Simulation summary

* WV3As4 (P-3m1): PBE (remark: doubtful: it includes the strain energy of another functional's geometry) ΔE_f -0.29 eV/atom
* cubic strontium stannate: LDA (remark: doubtful) direction-averaged hole mass m_h (harmonic mean) 0.979 mₑ
* YAlN2 (P4/mmm, no. 123): PBEsol stiffness matrix element C13 101.8 GPa, stiffness matrix element C33 364.4 GPa, stiffness matrix element C44 147.3 GPa, Poisson's ratio ν_H in the Hill approximation 0.201, polycrystalline P-wave velocity 8.627 km/s, polycrystalline transverse sound velocity 5.280 km/s
* VWSe2Te2 (P3m1, no. 156): PBE N(E) within ~0.4 eV of E_F 0.319 states/eV per atom, spin polarisation in the vicinity of the Fermi level -28.14 %, maximum local spin moment 1.164 μB
* MoSSe, 2D sheet, +1% biaxial strain in its plane: PET-OMat-S (machine-learned potential) strain energy 2.707 meV per atom, avg. in-plane σ_2D (tension > 0) 1.399 N/m
* YGaAl2N4 (P3m1, no. 156): LDA softest optical mode frequency at q = 0 (negative if unstable) 63.24 1/cm
* Pb3ZrTi2O9 (Pmm2, no. 25): r2SCAN V/N 13.6 Å^3/atom
* RbLuSe2 (R-3m, no. 166), +4.5% shear strain between [11-20] and [1-100]: PBE theoretical minimum direct energy gap 2.463 eV